DFT results

Q: What does DFT (r2SCAN) give for Mg2ZnC3N6 [C2/m] (remark: doubtful: two programs disagree under PBEsol)?
A: The mean lattice thermal conductivity at 300 K with a single isotope of each element is 7.451 W/(m K).

Task: estimate the DFT (PBEsol) result for BaCaAuAs [F-43m] (remark: doubtful: two programs disagree under PBEsol).
Answer: mean lattice thermal conductivity at 300 K with a single isotope of each element 0.683 W/(m K)